First-principles data

Compound & System & Method & Remark & Lowest removal energy found among the sites, with any ligands supplied by the surface [eV] \\
\hline
hydroxylated monoclinic HfO2(-111), with 2.3 terminal OH and 2.3 bridging OH per nm², after replacing 4.6 OH per nm² by Br & removal of one surface atom as HfBr4(g), 1.31 nm² cell & rev-vdW-DF2//r2SCAN+rVV10 & not checked against measurements; an upper bound & 6.97 \\